| Compound | Case | Functional | Remark | Lowest-energy removal cost among the sites examined, any ligands taken off the surface [eV] |
|---|---|---|---|---|
| Cl-covered Al(100) at a coverage of 0.8 Cl atoms/nm², starting from the clean surface | removal of one surface atom as AlCl(g), A = 1.27 nm² per surface cell | RPBE//r2SCAN+rVV10 | not checked against measurements; an upper bound | 1.57 |
| hydroxylated β-Ga2O3(010), with 5.8 terminal OH and 5.8 bridging OH per nm², after adsorbing 5.8 HCl per nm² | removal of one surface atom as H2O(g), 1.37 nm² cell | HSE06//r2SCAN+rVV10 | not checked against measurements; a rebuilt layer, which a real surface needn't reach; an upper bound | 0.59 |
| 4H-SiC(0001), with one H on each top Si atom, after adsorbing 1.0 HF per nm² | removal of one surface atom as SiF(g), A = 0.98 nm² per surface cell | HSE06//r2SCAN+rVV10 | not checked against measurements; a rebuilt layer, which a real surface needn't reach; an upper bound; on the hexagonally stacked one of this polytype's two terraces | 9.59 |
| H-passivated Si(111) (one H per top Si atom) in which 5.2 H/nm² have been swapped for F | removal of one surface atom as SiF2(g), A = 1.15 nm² per surface cell | RPBE//r2SCAN+rVV10 | not checked against measurements; an upper bound | 4.13 |